First-principles data

Q: What does hybrid DFT (HSE06) give for N<sub>O</sub>–N<sub>O</sub> in rutile SnO<sub>2</sub> (No. 136) (charge 0, spin 1, about C2h symmetry, nucleus: Sn with 6 O at 2.06 to 2.07 Å, 3.79 Å from the atom with the most spin, mean of 4 alike) (remark: the isotropic part lacks core polarization)?
A: The principal ¹¹⁹Sn hyperfine coupling constant of smallest magnitude is 5.36 MHz, the principal ¹¹⁹Sn hyperfine coupling constant of intermediate magnitude is 6.86 MHz and the largest-magnitude ¹¹⁹Sn A-tensor principal component is 7.29 MHz.